crystal  symmetry  method  result
MnP₂W  P6₃/mmc  r2SCAN meta-GGA  plasma frequency 2.98 eV; rms Fermi velocity 3.28 ×10⁵ m/s; resistivity times mean free path 19.5 ×10⁻¹⁶ Ω m²; lowest plasma frequency 2.77 eV; highest plasma frequency 3.07 eV; resistivity times mean free path along best axis 17.3 ×10⁻¹⁶ Ω m²
LaNi₄Sr  F4̄3m  r2SCAN meta-GGA  plasma frequency 3.07 eV; rms Fermi velocity 2.48 ×10⁵ m/s; resistivity times mean free path 14.4 ×10⁻¹⁶ Ω m²
In₃Pd₁₂Sb  P4/mmm  r2SCAN meta-GGA  plasma frequency 3.58 eV; rms Fermi velocity 3.54 ×10⁵ m/s; resistivity times mean free path 16.3 ×10⁻¹⁶ Ω m²; lowest plasma frequency 3.02 eV; highest plasma frequency 3.83 eV; resistivity times mean free path along best axis 15.0 ×10⁻¹⁶ Ω m²
Ba₄InPd₃  Pmm2  r2SCAN meta-GGA  plasma frequency 2.40 eV; rms Fermi velocity 3.65 ×10⁵ m/s; resistivity times mean free path 34.8 ×10⁻¹⁶ Ω m²; lowest plasma frequency 1.42 eV; highest plasma frequency 2.95 eV; resistivity times mean free path along best axis 26.5 ×10⁻¹⁶ Ω m²
Ag₂Al₇LaY₂  R3̄m  r2SCAN meta-GGA  plasma frequency 3.65 eV; rms Fermi velocity 5.13 ×10⁵ m/s; resistivity times mean free path 20.5 ×10⁻¹⁶ Ω m²; lowest plasma frequency 3.26 eV; highest plasma frequency 3.83 eV; resistivity times mean free path along best axis 18.4 ×10⁻¹⁶ Ω m²
Er₃Ga₂Ni₆  Im3̄m  r2SCAN meta-GGA  plasma frequency 2.20 eV; rms Fermi velocity 2.21 ×10⁵ m/s; resistivity times mean free path 25.8 ×10⁻¹⁶ Ω m²
Ca₂Pt₄Sn₃  Cmce  r2SCAN meta-GGA  plasma frequency 4.03 eV; rms Fermi velocity 5.66 ×10⁵ m/s; resistivity times mean free path 18.4 ×10⁻¹⁶ Ω m²; lowest plasma frequency 3.76 eV; highest plasma frequency 4.29 eV; resistivity times mean free path along best axis 17.3 ×10⁻¹⁶ Ω m²
YGa2Ge  P4/mmm  r2SCAN meta-GGA  plasma frequency 7.58 eV; rms Fermi velocity 10.5 ×10⁵ m/s; resistivity times mean free path 9.79 ×10⁻¹⁶ Ω m²; lowest plasma frequency 7.40 eV; highest plasma frequency 7.92 eV; resistivity times mean free path along best axis 9.01 ×10⁻¹⁶ Ω m²
WN (tungsten mononitride)  Pnma  r2SCAN meta-GGA  plasma frequency 6.06 eV; rms Fermi velocity 6.40 ×10⁵ m/s; resistivity times mean free path 9.50 ×10⁻¹⁶ Ω m²; lowest plasma frequency 4.06 eV; highest plasma frequency 7.85 eV; resistivity times mean free path along best axis 5.71 ×10⁻¹⁶ Ω m²
RhRuScY  P4mm  r2SCAN meta-GGA  plasma frequency 5.51 eV; rms Fermi velocity 6.67 ×10⁵ m/s; resistivity times mean free path 11.6 ×10⁻¹⁶ Ω m²; lowest plasma frequency 5.41 eV; highest plasma frequency 5.71 eV; resistivity times mean free path along best axis 11.1 ×10⁻¹⁶ Ω m²
GdSn₄Ti₆  R3̄m  r2SCAN meta-GGA  plasma frequency 2.49 eV; rms Fermi velocity 2.91 ×10⁵ m/s; resistivity times mean free path 25.0 ×10⁻¹⁶ Ω m²; lowest plasma frequency 1.84 eV; highest plasma frequency 2.76 eV; resistivity times mean free path along best axis 21.3 ×10⁻¹⁶ Ω m²
CaYNi4Sn2  P-6m2  r2SCAN meta-GGA  plasma frequency 5.11 eV; rms Fermi velocity 5.45 ×10⁵ m/s; resistivity times mean free path 10.8 ×10⁻¹⁶ Ω m²; lowest plasma frequency 3.89 eV; highest plasma frequency 5.62 eV; resistivity times mean free path along best axis 9.24 ×10⁻¹⁶ Ω m²